Computed values

ordered InAs$_{0.75}$P$_{0.25}$ (P$\bar{4}$3m) (+1.6% biaxial strain in the (001) plane) was studied in PET-OMat-S (machine-learned potential), where its lowest optical phonon frequency at Γ (imaginary shown as negative) equals 55.47 1/cm.
Within DFT (LDA), SrZrN2 (R-3m) (-2.4% biaxial strain in the (0001) plane, other dimensions held) is found to have a lowest optical phonon frequency at Γ (imaginary shown as negative) of 133.6 1/cm.
Within MACE-MPA-0 (machine-learned potential), Ru$_2$CaSrO$_6$ (I$\bar{4}$2m) is found to have a lowest optical phonon frequency at Γ (imaginary shown as negative) of -123.1 1/cm.
Within DFT-PBEsol, InBSb$_2$ (P3m1) is found to have a lowest optical phonon frequency at Γ (imaginary shown as negative) of 26.28 1/cm.
Within MACE-MPA-0 (machine-learned potential), lanthanum tristannide (Pm$\bar{3}$m) (on the lattice of LaPb3) is found to have a lowest optical phonon frequency at Γ (imaginary shown as negative) of 26.69 1/cm.
Within DFT-PBE, Ga$_2$PdLi (Fm$\bar{3}$m) is found to have a lowest optical phonon frequency at Γ (imaginary shown as negative) of 133.7 1/cm.
Hg$_3$S$_2$Se (P3m1) was studied in Stillinger-Weber (force field), where its lowest optical phonon frequency at Γ (imaginary shown as negative) equals 42.11 1/cm.
Within PBE+D3(BJ), WSeTe (P-6m2) is found to have a lowest optical phonon frequency at Γ (imaginary shown as negative) of 27.35 1/cm.